DFT results

Within r²SCAN, a dilute Sb solute in V6C5 (space group P3112) is found to have an enthalpy of solution of Sb substituting for V of 5.94 eV, a solution energy of Sb on the V site at saturation of 5.94 eV and a volume change per Sb atom substituting for V of 6.6 Å³.